DFT (PBEsol) predicts that iron [Im-3m] (under uniaxial tension along [111], all other stress components relaxed) has a distance between the Fe-Fe neighbours that the load stretches most (at 0% tensile strain) of 2.415 Å, a distance between the Fe-Fe neighbours that the load stretches most (at 1% tensile strain) of 2.439 Å, a distance between the Fe-Fe neighbours that the load stretches most (at 2.5% tensile strain) of 2.475 Å, a distance between the Fe-Fe neighbours that the load stretches most (at 5% tensile strain) of 2.535 Å, a distance between the Fe-Fe neighbours that the load stretches most (at 7.5% tensile strain) of 2.596 Å and a distance between the Fe-Fe neighbours that the load stretches most (at 10% tensile strain) of 2.656 Å.